Simulation summary

Formula  Space group  System  Method  Remark  Result
wurtzite zinc monoxide  P63mc, no. 186  rhodium atom occupying a zinc lattice site, charge state 0, 3 unpaired spins, defect concentration 1e20 cm⁻³  HSE06 (partly with r2SCAN force constants) + T-matrix and Boltzmann transport  the same calculation in r2SCAN missed its lab check; leaves out scattering by the defect's spin or reorientation  average rate of phonon scattering by defects at 1.5 THz from bond-stiffness changes alone 1.8 ns⁻¹; average rate of phonon scattering by defects at 2 THz from bond-stiffness changes alone 12 ns⁻¹; average rate of phonon scattering by defects at 3 THz from bond-stiffness changes alone 40 ns⁻¹; average rate of phonon scattering by defects at 4 THz from bond-stiffness changes alone 31 ns⁻¹
zinc-blende aluminum monophosphide  -  iron atom occupying an aluminum lattice site, charge state 0, 5 unpaired spins, defect concentration 1e20 cm⁻³  r2SCAN + T-matrix and Boltzmann transport  this method missed its lab check; leaves out scattering by the defect's spin or reorientation  average rate of phonon scattering by defects at 1 THz from bond-stiffness changes alone 0.038 ns⁻¹; average rate of phonon scattering by defects at 1.5 THz from bond-stiffness changes alone 0.20 ns⁻¹; average rate of phonon scattering by defects at 2 THz from bond-stiffness changes alone 0.66 ns⁻¹; average rate of phonon scattering by defects at 3 THz from bond-stiffness changes alone 3.7 ns⁻¹; average rate of phonon scattering by defects at 4 THz from bond-stiffness changes alone 14 ns⁻¹; average rate of phonon scattering by defects at 6 THz from bond-stiffness changes alone 33 ns⁻¹